At the DFT (r2SCAN) level, tetragonal Au1 Nb2 Pt9 (space group P4/mmm) shows a cell length a of 3.984 Å and a lattice parameter c of 11.89 Å. According to DFT (r2SCAN), GaAl3BAs5 (space group R3m) has a cell length a of 3.902 Å and a lattice parameter c of 47.97 Å. According to DFT (r2SCAN), the point defect Cd(Pd) (site 4 of 4) in tetragonal Cu1 Pd9 Pt2 (space group P4/mmm) (with 5.56% cadmium) has a cell length a of 3.892 Å, a lattice parameter c of 11.76 Å, a mean dopant–neighbour distance over the 12 closest atoms of 2.775 Å and a volume change per atom of 0.996 %. At the DFT (r2SCAN) level, PtBi2Se (space group R-3m) shows a cell length a of 4.046 Å and a lattice parameter c of 21.51 Å. According to DFT (r2SCAN), orthorhombic CaNbO3 has a cell length a of 5.652 Å, a b lattice parameter of 7.876 Å, a lattice parameter c of 5.493 Å, a density of 4.916 g/cm3, an average nearest-neighbor distance of 2.098 Å and a closest atom–atom distance of 2.028 Å. At the DFT (r2SCAN) level, the point defect Mo(In) in L12 Pt3In (1 in every 8 substituted) shows a cell length a of 4.004 Å, a mean dopant–neighbour distance over the 12 closest atoms of 2.759 Å and a volume change per atom of -0.747 %. At the DFT (r2SCAN) level, cubic Rh1 Sb1 Y1 (space group F-43m) shows a cell length a of 6.521 Å, a density of 7.512 g/cm3, an average nearest-neighbor distance of 2.824 Å and a closest atom–atom distance of 2.824 Å. According to DFT (r2SCAN), the point defect In(Sn) (next to 4 Ge) in trigonal ordered Sn0.3125Ge0.4375Si0.25 (space group P3m1) (1 in every 15 substituted) has a cell length a of 4.145 Å, a lattice parameter c of 27.55 Å, a mean dopant–neighbour distance over the 4 closest atoms of 2.590 Å and a volume change per atom of -0.343 %. According to DFT-PBEsol, a (11-20) thin film of ordered Hf0.5Ti0.5Ni (film thickness ~8 Å, plane indexed on the ordered lattice) has a cell length a of 4.627 Å, a b lattice parameter of 7.178 Å, an average nearest-neighbor distance of 2.447 Å and an out-of-plane distance between the outermost atoms of 6.235 Å. At the DFT (r2SCAN) level, orthorhombic Ba1 Ga2 Pd5 (space group Immm) shows a cell length a of 4.036 Å, a b lattice parameter of 7.105 Å and a lattice parameter c of 10.34 Å. According to hybrid DFT (HSE06), Si substituting for As in Cs2Sr2PAs (space group P4mm) (25% Si) has a cell length a of 5.471 Å, a lattice parameter c of 8.173 Å, a mean dopant–neighbour distance over the 4 closest atoms of 3.203 Å and a volume change per atom of 0.978 %. At the DFT (r2SCAN) level, hexagonal Sc5 Si3 (space group P63/mcm) shows a cell length a of 7.887 Å and a lattice parameter c of 5.834 Å. As measured, it has a = 7.861, c = 5.812 Å (Mn5Si3 type). According to DFT (r2SCAN), rhombohedral Al1 Ca2 Rh1 (space group R3m) has a cell length a of 4.182 Å, a lattice parameter c of 22.89 Å, a density of 3.019 g/cm3, an average nearest-neighbor distance of 2.784 Å and a closest atom–atom distance of 2.414 Å. At the DFT-PBEsol level, the point defect Au(Fe) in cubic Fe4 Pd1 Pt1 (space group F-43m) (with 25% gold) shows a cell length a of 6.942 Å, a mean dopant–neighbour distance over the 6 closest atoms of 2.520 Å and a volume change per atom of 13.01 %. At the DFT (r2SCAN) level, the point defect Nb(Ti) in hexagonal Sn3 Sr1 Ti1 (space group P63/mmc) (1 in every 6 substituted) shows a cell length a of 6.963 Å, a lattice parameter c of 6.321 Å, a mean dopant–neighbour distance over the 8 closest atoms of 2.906 Å and a volume change per atom of 0.117 %. At the DFT (r2SCAN) level, the point defect As(Te) (3-fold site) in monoclinic Cu2 Hf1 Rb2 Te4 (space group C2/m) (with 8.33% arsenic) shows a cell length a of 15.68 Å, a b lattice parameter of 4.163 Å, a lattice parameter c of 8.579 Å, a mean dopant–neighbour distance over the 3 closest atoms of 2.545 Å and a volume change per atom of -1.382 %.